Computed values

When FeNaO6Pd2 in C2/m, monoclinic (compare: mixture) is calculated with GGA-PBE, the V_atom (PBE) is 13.23 Å^3/atom, the ΔEf (PBE) is -0.821 eV per atom and the highest PBE-calculated magnetic moment on any atom is 1.20 Bohr magnetons.
We ran GGA-PBE on BiCl2CuSe in Pnma, orthorhombic (compare: mixture) and found that its V_atom (PBE) is 24.62 Å^3/atom and its ΔEf (PBE) is -0.590 eV per atom.